DFT results

Compound, System, Functional, Remark, Result
regular network Al-O bond near the interface of a-In₃GaZn₂O₈ with an a-Al₂O₃ overlayer, "2.8 Å into the amorphous Al2O3 from interface 2, total charge 0, reaction: Al-O + H2 → Al-H + H-O", HISS, one path at one site in one model; not checked against measurements, energy of the initial state relative to the neutral site alone and H2 in the gas 1.41 eV; energy of the transition state relative to the neutral site alone and H2 in the gas 1.99 eV
defect-free Al–O bond near the amorphous Al₂O₃/bixbyite In₂O₃(001) heterointerface, "2.0 Å into the amorphous Al2O3 from interface 2, total charge 0, reaction: Al-O + H2 → Al-H + H-O", HISS, one path at one site in one model; may include a change elsewhere in the stack; not checked against measurements, energy of the initial state relative to the neutral site alone and H2 in the gas 1.91 eV; energy of the transition state relative to the neutral site alone and H2 in the gas 2.37 eV; energy of the final state relative to the neutral site alone and H2 in the gas 1.68 eV
an O vacancy near the interface of HfO2/SiO2 on Si0.75Ge0.25(001) strained to Si, "2.6 Å into the amorphous SiO2 from interface 1, the upper (001) face of Si0.75Ge0.25 against SiO2, total charge 0, reaction: among the atoms of Si-Si + H2, a step that breaks H-H and forms Hf-O, Si-H and Si-H", HSE06, one path at one site in one model; the reactants have a lower arrangement; not checked against measurements, energy of the initial state relative to the neutral site alone and H2 in the gas 0.31 eV
a regular C-C bond near the interface of SiO2 on the polar faces of 4H-SiC (model 4), "1.1 Å into the 4H-SiC from interface 1, the Si face, (0001), of 4H-SiC against SiO2, total charge 0, reaction: C-C + H2 → C-H + H-C", HISS, one path at one site in one model; not checked against measurements, energy of the initial state relative to the neutral site alone and H2 in the gas 0.18 eV; energy of the transition state relative to the neutral site alone and H2 in the gas 3.91 eV; energy of the final state relative to the neutral site alone and H2 in the gas 0.05 eV
regular network Hf-O bond near the interface of a-In₃GaZn₂O₈ with an a-HfO₂ overlayer, "0.8 Å into the amorphous HfO2 from interface 1, total charge 0, reaction: Hf-O + H2 → Hf-H + H-O", RPBE, one path at one site in one model; not checked against measurements, energy of the initial state relative to the neutral site alone and H2 in the gas 1.44 eV; energy of the transition state relative to the neutral site alone and H2 in the gas 2.05 eV; energy of the final state relative to the neutral site alone and H2 in the gas 1.52 eV
oxygen vacancy near the a-HfO₂/a-SiO₂ interface, "5.4 Å into the amorphous SiO2 from interface 1, total charge 0, reaction: Si-Si + H2 → Si-H + H-Si", HISS, one path at one site in one model; not checked against measurements, energy of the initial state relative to the neutral site alone and H2 in the gas -0.02 eV; energy of the transition state relative to the neutral site alone and H2 in the gas 3.49 eV
regular Si-O bond near the interface of nitrided SiO2 on Si(001), "0.9 Å into the amorphous SiO2 from interface 1, total charge 0, reaction: among the atoms of Si-O + H2, a step that breaks H-H and forms Si-H and O-H", HSE06, one path at one site in one model; not checked against measurements, energy of the initial state relative to the neutral site alone and H2 in the gas 0.04 eV; energy of the final state relative to the neutral site alone and H2 in the gas 2.33 eV
oxygen vacancy near the a-Al₂O₃/a-InGa₃Zn₂O₈ interface, "1.3 Å into the amorphous Al2O3 from interface 2, total charge 0, reaction: the O vacancy + H2 → 2 H on its cations", HSE06, one path at one site in one model; not checked against measurements, energy of the initial state relative to the neutral site alone and H2 in the gas 1.12 eV; energy of the transition state relative to the neutral site alone and H2 in the gas 1.43 eV; energy of the final state relative to the neutral site alone and H2 in the gas -0.22 eV
oxygen vacancy near the a-Al₂O₃/a-InGaZn₄O₇ interface, "6.7 Å into the amorphous InGaZn4O7 from interface 2, total charge 0, reaction: the O vacancy + H2 → 2 H on its cations", r²SCAN, one path at one site in one model; not checked against measurements, energy of the initial state relative to the neutral site alone and H2 in the gas 0.64 eV; energy of the transition state relative to the neutral site alone and H2 in the gas 1.40 eV
regular Hf-O bond near the interface of HfO2 on Si(001), "1.7 Å into the amorphous HfO2 from interface 1, the upper (001) face of Si against HfO2, total charge 0, reaction: among the atoms of Hf-O + H2, a step that breaks Si-O and H-H and forms Si-H, O-Hf and O-H", r2SCAN+rVV10, one path at one site in one model; an end point may not be fully relaxed; the path dips below its start; not checked against measurements, energy of the initial state relative to the neutral site alone and H2 in the gas 0.18 eV
a regular Si-Si bond near the interface of Si4O5N2 on Si(001), "0.1 Å into the amorphous Si4O5N2 from interface 2, total charge 0, reaction: Si-Si + H2 → Si-H + H-Si", RPBE, one path at one site in one model; not checked against measurements, energy of the initial state relative to the neutral site alone and H2 in the gas 0.56 eV; energy of the final state relative to the neutral site alone and H2 in the gas 1.64 eV
regular network In-O bond near the interface of a-InGaZnO₄ with an a-Al₂O₃ overlayer, "2.0 Å into the amorphous InGaZnO4 from interface 1, total charge 0, reaction: In-O + H2 → In-H + H-O", HISS, one path at one site in one model; the bonds that change differ from those named; an end point may not be fully relaxed; not checked against measurements, energy of the initial state relative to the neutral site alone and H2 in the gas 0.34 eV; energy of the transition state relative to the neutral site alone and H2 in the gas 1.14 eV; energy of the final state relative to the neutral site alone and H2 in the gas -0.46 eV